NiGeO₃ [P2₁/c, No. 14], compare: mixture
functional: RPBE
RPBE equilibrium volume: 11.98 Å^3/atom
formation energy computed using the RPBE functional: -1.081 eV/atom
RPBE max. site moment: 1.59 μB

Ti₇Ge₂N₁₀ [P-3m1, No. 164], compare: mixture
functional: RPBE
RPBE equilibrium volume: 11.21 Å^3/atom
formation energy computed using the RPBE functional: -1.071 eV/atom

IrOs2Te6 [Pnma], compare: mixture
functional: RPBE
RPBE equilibrium volume: 24.76 Å^3/atom
formation energy computed using the RPBE functional: -0.076 eV/atom

ZnHf₂Ge₂As₂ [P-4m2, No. 115], compare: mixture
functional: RPBE
RPBE equilibrium volume: 19.57 Å^3/atom
formation energy computed using the RPBE functional: -0.482 eV/atom

HfO [P-62m, No. 189], compare: mixture
functional: RPBE
RPBE equilibrium volume: 12.99 Å^3/atom
formation energy computed using the RPBE functional: -2.322 eV/atom

WHfRbCsB₂O₉ [P2₁, No. 4], compare: mixture
functional: RPBE
RPBE equilibrium volume: 19.69 Å^3/atom
formation energy computed using the RPBE functional: -2.449 eV/atom